Simulation summary

## 2H-WSe2 [P63/mmc], O on Se's site next to a vacancy of Se, 2H polytype, at the measured lattice, charge 0, C3v symmetry
RPBE results
mean separation of the defect's oxygen atom from 3 neighbouring tungsten atoms: 2.068 Å